First-principles data

[r2SCAN] Ca3ZrO5 [Cmcm]: enthalpy of formation = -3.35 eV/atom